Computed values

## NaBa3NbO6 [R-3c]
r²SCAN results
formation energy: -2.92 eV/atom

## V8Au [I4/mmm]
r²SCAN results
formation energy: -0.07 eV/atom

## Sr2BN2Br [R-3m]
r²SCAN results
formation energy: -1.61 eV/atom

## ullmannite-type PdSbS
r²SCAN results
formation energy: -0.45 eV/atom